tetragonal Al2PAs in No. 115 by LAK → computed largest energy gap near the Fermi level 1.981 eV, computed highest occupied to lowest unoccupied eigenvalue gap 1.981 eV